| compound | symmetry | system | theory | remark | result |
|---|---|---|---|---|---|
| WMoSi2C4 | P3m1 | - | PET-OMat-S (machine-learned potential) | - | C44 21.63 GPa; Poisson's ratio (Hill) 0.380 |
| Sc₄GaAs₅ | Imm2 | - | AM05 | doubtful: it includes the strain energy of another functional's geometry | E_f -0.66 eV per atom |
| Cr3Al | Fm-3m | on the lattice of Co3Al | SevenNet-l3i5 (machine-learned potential) | - | lowest zone-centre optic mode frequency (negative when imaginary) -65.27 cm-1 |
| NaCl-type indium(II) telluride | - | +1.2% biaxial strain in the (111) plane | HSE | doubtful: the k-mesh, or the interpolation on it, may be too coarse; without LO-TO splitting | highest Γ-point phonon frequency 79 cm-1 |
| Pt₂Si (diplatinum silicide) | I4/mmm | - | HISS | without LO-TO splitting | highest Γ-point phonon frequency 338 cm-1 |
| TiSnTeSSe2 | P1 | - | HSE | - | calculated E_gap 1.01 eV |
| ZrPt₆Al | P4/mmm | - | r²SCAN | - | cell volume per atom 15.5 Å^3/atom |
| AcLuSe₃ | Cmcm | - | HISS | without LO-TO splitting | highest Γ-point phonon frequency 216 cm-1 |
| CsI₂ | C2/m | - | r²SCAN | - | lattice constant a 7.375 Å; length of lattice vector b 7.373 Å; length of lattice vector c 12.83 Å; crystallographic density Dx 3.841 g/cm^3; average nearest-neighbour interatomic distance 3.345 Å; lattice parameter β (conventional cell) 106.6 deg |
| In₂AlBAs₄ | Amm2 | +2.25% biaxial strain in the (001) plane | DFT-LDA | - | cell volume per atom 22.7 Å^3/atom |
| La₂IrAg | P2₁/m | - | r2SCAN+rVV10 | - | D(E) averaged from about 0.4 eV below to about 0.4 eV above EF 0.698 states/eV per atom |
| A15 Ti₃Ir | Pm3̄n | - | HSE | without LO-TO splitting | highest Γ-point phonon frequency 324 cm-1 |
| Na2LaBiS4 | P2/m | - | GGA-PBEsol | - | calculated E_gap 1.83 eV |
| Ti₃Si₂ | P4/mbm | - | GGA-PBEsol | - | cell volume per atom 14.8 Å^3/atom |
| ordered Ga₀.₅Al₀.₅Sb | R3m | -1.2% biaxial strain in the (0001) plane | PET-MAD-S 1.6 (machine-learned potential) | - | cell volume per atom 28.7 Å^3/atom |
| Ir₂CdGa | Cmmm | - | rev-vdW-DF2 | - | calculated E_gap 0.00 eV |
| YAg₅Sb | P4/mmm | - | r²SCAN | - | cell volume per atom 21.8 Å^3/atom |
| CdZn4S3Te2 | Imm2 | - | HSE | - | E_f -0.75 eV per atom |
| SrScGa | P4/nmm | - | r²SCAN | - | E_f -0.48 eV per atom |
| CuGa₃P₂Se₂ | P4̄m2 | - | GGA-PBEsol | - | me* 0.07 m₀ |
| In₂Bi₂Te₅ | P3̄m1 | - | DFT-LDA | - | E_f -0.23 eV per atom |
| α-O | C2/m | at 4.5 GPa | r2SCAN+D3(BJ)+SOC | - | net spin moment 1.00 μ_B/atom |
| Zn₆S₅Te | Cm | +1% uniaxial strain along [010] | HSE | - | lattice constant a 20.30 Å; length of lattice vector b 3.965 Å; length of lattice vector c 6.766 Å; crystallographic density Dx 4.390 g/cm^3; average nearest-neighbour interatomic distance 2.370 Å; shortest Zn–neighbor distance in the first coordination shell 2.320 Å |
| Ti₂Co | I4/mmm | at 8 GPa | HISS | - | net spin moment 0.15 μ_B/atom |